Calculated properties

Calculations on a surface Mo atom (bonded to O and 10 Mo, and to C of the adsorbate; 1.0 Å below the adsorbate-free surface's top heavy atom) beside intact adsorbed tricarbonyl(2,3-dimethylbutadiene)ruthenium on Mo(110), with half a layer of O in threefold hollows (2×1) (coverage 0.89 per nm²) with r²SCAN on r²SCAN+rVV10 geometries (remark: at best metastable, as a reacted form is lower) yield a Bader effective charge of molybdenum in the ground state of 0.71 e and a Bader charge on Mo in the core-hole state, including the charge of the hole of 0.25 e.